According to GGA-PBEsol, Si at the N position (site 4 of 5) in ordered Sc0.75Ga0.25N (Pmmm, no. 47) (doped with 6.25% silicon) (remark: doubtful) has a net spin moment of the cell of 0.191 μB and a largest spin moment on one atom of 0.045 μB. At the r2SCAN+SOC level, BaCa2Au2 (I4/mmm, no. 139) shows a calculated band gap of 0.00 eV. At the GGA-PBEsol level, the (100) surface of CaCo2B2N (I4/mmm) (6.9 Å film) (remark: doubtful) shows a spin polarisation near the Fermi level of -32.61 %. According to PET-OMAD-S (machine-learned potential), the (001) surface of Pd4Ag5 (I4/mmm) (4.0 Å film) has a surface energy of 1.41 J/m². At the vdW-DF3-opt1 level, ZrNbN (P4/nmm, no. 129) shows a density of states within about 0.2 eV of the Fermi level of 0.478 states/eV per atom. At the GAM level, Ti2TaRu4Al (R3m, no. 160) shows a density of states within about 0.4 eV of the Fermi level of 0.181 states/eV per atom. At the r2SCAN+D3(BJ)-ATM level, Al2VO5(001) surface (Cmcm, no. 63) (4.8 Å thick film) shows a largest spin moment on one atom of 0.774 μB. At the r2SCAN meta-GGA level, Li2SnS2Se (Cmc2_1, no. 36) (remark: doubtful) shows an electron effective mass of 0.52 electron masses. According to PET-OMat-S (machine-learned potential), MgMnPd6 (I4mm) has a lowest optical phonon at the zone centre (negative if imaginary) of 91.33 cm⁻¹. At the HSE06 hybrid DFT level, Zr2Pt2AlBi (Fdd2, no. 43) shows a calculated widest gap near the Fermi level of 1.291 eV and a calculated gap between filled and empty levels of 1.291 eV. According to r2SCAN meta-GGA, the (010) surface of Be2ZnSe3 (Cc) (5.6 Å film) has a surface energy of 0.53 J/m². According to r2SCAN meta-GGA, Ga at the Sn position (next to 4 Ag, 2 Cu and 8 Ni) in Ni8AgCu3Sn4 (P4/mmm, no. 123) (1 in every 8 substituted) has a lattice constant a of 4.215 Å, a lattice constant c of 11.81 Å, a mean distance from the doped site to its 14 nearest neighbours of 2.733 Å and a change in volume per atom of -1.392 %. According to GGA-PBEsol, AuSnSb(001) surface (Pbca, no. 61) (19.7 Å thick film) has a density of states within about 0.2 eV of the Fermi level of 0.373 states/eV per atom. According to r2SCAN meta-GGA, the (10-11) surface of Na2ThP2 (P-3m1) (10.1 Å film) has an electron affinity of 1.98 eV. At the HSE06 hybrid DFT level, Ba2Sr2Cu (P4/mmm) shows a density of states within about 0.4 eV of the Fermi level of 0.902 states/eV per atom. According to HSE06 hybrid DFT, HgGeSb2(110) surface (I-42d, no. 122) (9.0 Å thick film) has a calculated band gap of 0.32 eV.